Simulation summary

| compound | system | method | remark | result |
|---|---|---|---|---|
| bare α-quartz SiO2(0001), closed by siloxane bridges | one impact of a neutral 25 eV H atom, incident along the normal, aimed at a point 0.1 Å from the highest Si atom, on a line that passes 1.57 Å from O at the top and 1.51 Å from O 0.1 Å below the top, slab at 0 K, depths below the host's highest atom, negative above it | r2SCAN molecular dynamics | the pseudopotentials make the closest collision's repulsion too low; one trajectory, not a mean | distance from the projectile to its nearest atom (at 5.8 fs) 1.54 Å; distance from the projectile to its nearest atom (at 6.8 fs) 1.89 Å; distance from the projectile to its nearest atom (at 7.7 fs) 2.36 Å; distance from the projectile to its nearest atom (at 8.7 fs) 2.90 Å |
| reconstructed β-Si₃N₄(0001) without any termination | one impact of a neutral 25 eV Ar atom, normal-incidence trajectory aimed 0.1 Å off the highest atom (N), 0.10 Å from N at the top and 1.47 Å from Si at depth 0.6 Å below the top, slab at 0 K, depths from the highest host atom, positive downward | r2SCAN molecular dynamics | one trajectory, not a mean | distance from the projectile to its nearest atom (at 57.2 fs) 2.22 Å; distance from the projectile to its nearest atom (at 97.9 fs) 2.41 Å; distance from the projectile to its nearest atom (at 165 fs) 2.91 Å; distance from the projectile to its nearest atom (at 215.3 fs) 3.51 Å; distance from the projectile to its nearest atom (at 265.8 fs) 3.36 Å; distance from the projectile to its nearest atom (at 317.6 fs) 3.64 Å |